First-principles data

- gaseous CHCl2Br⁻, doublet, in loosely held pieces, anion of: bromodichloromethane: ωB97X-D3(BJ) Hirshfeld charge on the C atom -0.10 e, Hirshfeld charge on the H atom 0.04 e, Hirshfeld charge on each Cl atom -0.06 e, Hirshfeld charge on the Br atom -0.82 e, Hirshfeld spin population on the C atom 0.66, Hirshfeld spin population on the H atom 0.04